First-principles data

r2SCAN ΔSCF gives a Ti atom (bonded to 2 O at 1.97 to 2.21 Å, 3 N at 1.99 to 2.10 Å and 1 F at 2.22 Å; bonded to the added F; in the electrode's outer plane that the polarization points towards) at interstitial F (1.1 Å outside the electrode's outer plane that the polarization points towards) in a stack of orthorhombic Hf0.5Zr0.5O2 between TiN(111) electrodes (remark: atoms' shifts narrowly missed their lab check; one small model of the interface; the stack's own moments are left out) a Ti 2p chemical shift relative to the same atom in the absence of the defect of 0.08 eV.

PBEsol ΔSCF on r2SCAN geometries predicts that a Ti atom (bonded to 5 N at 1.93 to 2.14 Å; 2.3 Å from the defect's centre; 0.3 Å into the electrode from the electrode's outer plane) at an O vacancy (2.1 Å into the amorphous Al2O3 from the electrode's outer plane) in a stack of a-Al2O3 between two TiN(001) contacts (5.2 extra O/nm²) (remark: atoms' shifts narrowly missed their lab check; one small model of the interface; the stack has a lower, rebuilt form) has a Ti 2p chemical shift relative to the same atom in the absence of the defect of -0.71 eV, a ΔEB^initial(Ti 2p) vs. the same atom without the defect of -0.36 eV and a final-state contribution to the Ti 2p core-level shift relative to the same atom without the defect of -0.35 eV.

r2SCAN ΔSCF predicts that a nearest-neighbor N_O–Ti_Hf pair in HfSiO4 (hafnium(IV) silicate) (No. 141) (charge +1, atom: Ti with 7 O at 1.93 to 2.47 Å and 1 N at 2.16 Å, part of the defect) (remark: such values missed their lab check, which had only other elements) has a ΔEB(Ti 2p) relative to Ti_Hf (q = 0) of -0.22 eV, a Ti 2p BE shift due to initial-state effects, relative to the Ti-on-Hf defect at q = 0 of -0.25 eV and a core-hole screening contribution to the Ti 2p binding-energy shift with respect to substitutional Ti_Hf with charge 0 of 0.03 eV.